Computed values

PET-OMat-S (machine-learned potential) predicts that La2CaP [R-3m] has a volume per atom of 36.8 A^3/atom.
r2SCAN meta-GGA predicts that Ga2HgPo4 [I-42m] has a unit-cell edge length a of 6.180 Å and a unit cell dimension c of 12.92 Å.
r²SCAN+rVV10 gives ordered Ta0.5Nb1.5C(100) surface [Pmn21] (film thickness 6.1 Å) a density of electronic states g(E) within roughly 0.2 eV on either side of the Fermi level of 0.718 states/eV per atom.
DFT (PBEsol) gives SrRuGe3 [P63/mmc] (remark: doubtful) a density of electronic states g(E) within roughly 0.2 eV on either side of the Fermi level of 0.359 states/eV per atom.